Calculated properties

PET-MAD-S 1.6 (machine-learned potential) run on CsRbCaCl2Br2 (I4mm) finished: Hill shear modulus = 8.68 GPa, Young's modulus (Voigt–Reuss–Hill average) = 22.36 GPa, ω_max(Γ) of the simulation cell = 286.0 cm-1, Poisson's ratio (Voigt–Reuss–Hill average) = 0.288, vL (polycrystal) = 3.033 km/s, vt (polycrystal) = 1.655 km/s
DFT-PBEsol run on RbYS₂ (R3̄m), at the lattice parameters of CsYS₂ finished: εs = 13.6
N12 run on Cu5Au (P2/m) finished: electronic DOS in a window of about ±0.4 eV centered on the Fermi energy = 0.285 states/eV per atom
DFT-PBEsol run on Co₂Fe₃ (C2/m) finished: lowest zone-centre optic mode frequency (negative when imaginary) = 153.8 cm-1